Simulation summary

compound & case & method & remark & E(adsorbed products) − E(separated reactants) [eV] \\
\hline
bare Ru(0001) surface & reaction HfCp(NMe2)3 → C11H22HfN3* + H* (by C-H scission; HfCp(NMe2)3 = (cyclopentadienyl)tris(dimethylamido)hafnium) at a full inhibitor layer of benzaldehyde (bound by benzaldehyde → C7H5O* + ½ H2; 2.5 per nm²), supercell area of 1.57 nm² & r2SCAN+rVV10 & not checked against measurements; a product has no bond to the surface, and might desorb & -0.16 \\